Calculated properties

| compound | space group | method | volumetric mass density [g/cm3] | energy above the convex hull of competing phases [meV per atom] | cohesive energy of the solid [eV per atom] | total density of states (TDOS) at EF [per eV per atom] |
|---|---|---|---|---|---|---|
| Lu6MoSb2 | P-62m, No. 189 | DFT-r2SCAN | 9.91 | -44 | 4.67 | 0.25 |